DFT results

SrAgTeF (P4/nmm, No. 129), (100) facet, slab thickness = 8.6 Å by HISS (remark: doubtful: it includes the strain energy of another functional's geometry) -> surface energy γ 0.5 J m⁻²
Hf2ZnC (Cmcm), (001) surface, 8.9 Å film by r2SCAN+SOC (remark: doubtful: it includes the strain energy of another functional's geometry) -> surface energy γ 1.9 J m⁻²
Sc3PtNi2 (P4/mmm, No. 123), (101) facet, slab thickness = 12.0 Å by HISS (remark: doubtful: it includes the strain energy of another functional's geometry) -> surface energy γ 1.8 J m⁻²
Pd3Au3Ag (P63/m), (0001) surface, 11.7 Å film by DFT-r2SCAN -> surface energy γ 1.1 J m⁻²
La6PSb5 (C2/m, No. 12), (010) facet, slab thickness = 20.3 Å by DFT-PBEsol -> surface energy γ 1.0 J m⁻²
BaSrNCl (R3m, No. 160), (11-20) facet, slab thickness = 15.7 Å by PET-OMAD-S (machine-learned potential) -> surface energy γ 0.6 J m⁻²
Ca4Sb2N (I4/mmm, No. 139), (100) facet, slab thickness = 7.1 Å by r2SCAN+SOC (remark: doubtful: it includes the strain energy of another functional's geometry) -> surface energy γ 0.8 J m⁻²
CoPd2 (Immm, No. 71), (001) facet, slab thickness = 4.0 Å by DFT-PBEsol -> surface energy γ 2.1 J m⁻²